First-principles data

Crystal  Space group  Functional  Volume [Å³/atom]
PbGeP2  P3m1, trigonal  r²SCAN+D3(BJ)  27.2